First-principles data

Mn5Ge (space group Cmmm) / PBEsol (remark: doubtful) / magnetic moment 0.5 μB per atom